First-principles data

Within DFT-r2SCAN, CuNi3Au3In3 in P3m1 is found to have an E_form of -0.1 eV atom⁻¹.
orthorhombic Li₅NBr₂ in Immm was studied in DFT-HSE06, where its E_form equals -1.1 eV atom⁻¹.